Calculations on Dy2Rh3Si [R-3m] with DFT (PBE) yield a formation energy per atom of -0.96 eV/atom.
With DFT (r2SCAN), we obtain for ScRh4Al3 [I4/mmm] a formation energy per atom of -1.16 eV/atom.
With DFT (r2SCAN), we obtain for strontium metasilicate [Pna2_1] a formation energy per atom of -3.22 eV/atom. Experimentally, SrSiO3 (C2/c) has a formation enthalpy of -3.3868 eV/atom (298 K).
With DFT (PBE), we obtain for ScTi2Zn2 [I4/mmm] a formation energy per atom of -0.23 eV/atom.
With DFT (PBE), we obtain for Nb2OsB2 [P4/mbm] a formation energy per atom of -0.61 eV/atom.
With DFT (r2SCAN), we obtain for Mn6BeB2 [I4/mcm] a formation energy per atom of -0.20 eV/atom.
With DFT (r2SCAN), we obtain for CaLuPd6Ge [P21/m] a formation energy per atom of -0.80 eV/atom.
With DFT (PBE), we obtain for zirconium monoarsenide [Pnma] a formation energy per atom of -0.93 eV/atom.
Calculations on La4O4Se3 [Imm2] (spin-restricted) with r²SCAN+rVV10 yield a formation energy per atom of -3.15 eV/atom.
With DFT (r2SCAN), we obtain for TlAg4CuSe3 [P2] a formation energy per atom of -0.18 eV/atom.
With DFT (r2SCAN), we obtain for ThMnSb2 [P4/nmm] a formation energy per atom of -0.66 eV/atom.
With DFT (r2SCAN), we obtain for Ti2VB4C [P3m1] a formation energy per atom of -0.85 eV/atom.
With r²SCAN+rVV10, we obtain for Cs7Th6ICl30 [R-3] a formation energy per atom of -2.52 eV/atom.
With r²SCAN+U+rVV10, we obtain for Rb4Mn3Br12 [R-3m] a formation energy per atom of -1.45 eV/atom.
With DFT (r2SCAN), we obtain for K5Ni2O6 [Cm] a formation energy per atom of -1.31 eV/atom.
Calculations on Rb2NaCrF6 [Fm-3m] with DFT (r2SCAN) yield a formation energy per atom of -3.17 eV/atom.